{"formula": "Mg2AgAl", "sg": "Fm-3m", "case": "(211) surface", "xc": "r2SCAN", "work function Φ [eV]": 3.96}